Calculated properties

Task: estimate the HSE06 hybrid DFT result for O_i in 4H-silicon carbide (4H polytype, charge +1, spin 1/2, about Cs symmetry, nucleus: C with 4 Si at 1.85 to 1.90 Å, 2.78 Å from the atom with the most spin, mean of 2 alike).
Answer: isotropic ¹³C hyperfine coupling a 19.1 MHz, axial ¹³C hyperfine coupling b (A∥ = a + 2b) 3.44 MHz, net spin on the atom (in its Voronoi cell) 0.030 electrons, net s spin on the atom (in its PAW sphere) 0.003 electrons and net p spin on the atom (in its PAW sphere) 0.017 electrons